Simulation summary

According to r2SCAN+rVV10, the reaction AlCl2* → AlCl* + Cl* (decomposition of an adsorbed fragment; the group's Cl moves to a surface Si atom that is two bonds from its site, and its Al atom bonds to a surface Si atom that is three or more bonds from its site) at the two atoms of one dimer (Si-AlCl2 and Si-Cl) on otherwise unpassivated Si(001)-(2×1) (surface supercell of 2.36 nm²) (remark: the surface rearranged as it relaxed) has a length of the newly formed Cl-Si bond in the product of 2.12 Å and a length of the newly formed Al-Si bond in the product of 2.63 Å.